{"compound": "amorphous InGaZnO4 (cooled at 3 K/ps)", "system": "O atom (bonded to 1 In, 1 Ga and 2 Zn at 1.89 to 2.16 Å), defect-free, quenched sample 4", "method": "HSE06 on r2SCAN geometries", "remark": "such values missed their lab check; a learned potential made the glass", "nuclear quadrupole coupling constant C_Q of ¹⁷O [MHz]": -2.72}